{"formula": "orthorhombic Cu3BiS4", "sg": "Pmn21", "case": "Sb atom occupying a Bi lattice site, 1 in 4", "xc": "r2SCAN+D3(BJ)-ATM", "near-Fermi-level density of states (DOS, window half-width ≈ 0.4 eV) [states/eV per atom]": 0.564}
{"formula": "Ga6PAs2Sb3", "sg": "P3m1", "case": "neutral O interstitial, 48-atom cell, from the pure elements", "xc": "MACE-MPA-0 (machine-learned potential)", "formation energy E_f [eV]": -1.3}